First-principles data

With r2SCAN molecular dynamics, we obtain for the recoil ejection of H from the surface of rearranged NH2/NH-functionalized a-Si3N4 surface (kick along the outward normal to the H atom, which has 1 H-N bond to the surface and is outermost, 1.16 nm² cell at 0 K, one trajectory after a recoil of 5.724 eV) (remark: a learned potential made the glass) a m(H) within the atomic spheres at t = 1.74 fs of 0.00 μB, a m(H) within the atomic spheres at t = 4.16 fs of 0.00 μB, a m(H) within the atomic spheres at t = 8.98 fs of 0.34 μB, a m(H) within the atomic spheres at t = 16.58 fs of 0.38 μB and a m(H) within the atomic spheres at t = 24.5 fs of 0.38 μB. Calculations on the recoil ejection of H from the surface of clean Mo(110) surface after addition of 4.8 H/nm² (kick along the outward normal to the H atom, which has 3 H-Mo bonds to the surface and is outermost, 0.84 nm² cell at 0 K, one trajectory after a recoil of 3.246 eV) with r2SCAN molecular dynamics yield a m(H) within the atomic spheres at t = 2.22 fs of 0.00 μB, a m(H) within the atomic spheres at t = 4.79 fs of 0.00 μB, a m(H) within the atomic spheres at t = 7.56 fs of 0.00 μB, a m(H) within the atomic spheres at t = 12.47 fs of 0.31 μB and a m(H) within the atomic spheres at t = 19.79 fs of 0.36 μB. Calculations on the recoil ejection of H from the surface of Si(110), with one H on each top Si atom (kick along the outward normal to the H atom, which has 1 H-Si bond to the surface and is outermost, 1.25 nm² cell at 0 K, one trajectory after a recoil of 3.803 eV) with r2SCAN molecular dynamics yield a m(H) within the atomic spheres at t = 2.09 fs of 0.00 μB, a m(H) within the atomic spheres at t = 4.69 fs of 0.00 μB, a m(H) within the atomic spheres at t = 8.37 fs of 0.30 μB and a m(H) within the atomic spheres at t = 13.33 fs of 0.35 μB. Calculations on the recoil ejection of H from the surface of Si0.5Ge0.5(100)-(2×1), with one H on each dimer atom (kick along the outward normal to the H atom, which has 1 H-Ge bond to the surface and is outermost, 1.22 nm² cell at 0 K, one trajectory after a recoil of 3.324 eV) with r2SCAN molecular dynamics yield a m(H) within the atomic spheres at t = 2.26 fs of 0.00 μB, a m(H) within the atomic spheres at t = 5.23 fs of 0.00 μB, a m(H) within the atomic spheres at t = 9.63 fs of 0.32 μB and a m(H) within the atomic spheres at t = 15.85 fs of 0.36 μB. Calculations on the recoil ejection of H from the surface of initially bare W(110), then modified (added H: 4.7 per nm²) (kick along the outward normal to the H atom, which has 3 H-W bonds to the surface and is outermost, 0.85 nm² cell at 0 K, one trajectory after a recoil of 3.329 eV) with r2SCAN molecular dynamics yield a m(H) within the atomic spheres at t = 2.19 fs of 0.00 μB, a m(H) within the atomic spheres at t = 4.75 fs of 0.00 μB, a m(H) within the atomic spheres at t = 8.2 fs of 0.00 μB, a m(H) within the atomic spheres at t = 13.24 fs of 0.32 μB and a m(H) within the atomic spheres at t = 20.04 fs of 0.36 μB.